[DFT (LDA)] CaNi4Sn2 (space group I4/mcm), (101) surface, 13.6 Å film: WF = 4.1 eV
[DFT-r2SCAN] dicobalt nitride (Co₂N), (100)-oriented film, ~8 Å thick: WF = 4.5 eV
[DFT (LDA)] Nb₈Rh (space group I4/mmm, tetragonal), (110) slab, t_film = 13.7 Å: WF = 4.4 eV
[HISS] Au₈AgZn₆, (0001)-oriented film, thickness ≈ 11 Å, indices referred to the ordered cell (remark: doubtful: the k-mesh, or the interpolation on it, may be too coarse): WF = 4.7 eV